First-principles data

| compound | space group | functional | result |
|---|---|---|---|
| Mn(NH$_{2}$)$_{2}$ | P4$_{2}$/nmc, No. 137 | HSE06 | computed direct band gap 3.20 eV |
| Cs2PtI2Cl4 | I4/mmm | r²SCAN+rVV10 | computed direct band gap 0.48 eV |
| Na$_{4}$CdO$_{3}$ | P2$_{1}$/c, No. 14 | HSE06 | computed direct band gap 2.61 eV; computed band gap including spin-orbit coupling 2.60 eV |
| La$_{3}$LuO$_{6}$ | R3, No. 146 | r2SCAN | computed direct band gap 4.64 eV |
| (ClF$_{6}$)(BF$_{4}$) | P4/n, No. 85 | HSE06 | computed direct band gap 2.38 eV |
| Fr$_{5}$InTe$_{4}$ | I222, No. 23 | HSE06 | computed direct band gap 2.26 eV |
| KTeF$_{5}$ | Pbcm, No. 57 | HSE06 | computed direct band gap 7.02 eV |
| TiTa$_{2}$O$_{7}$ | P2$_{1}$/c, No. 14 | r²SCAN+rVV10 | computed direct band gap 2.53 eV |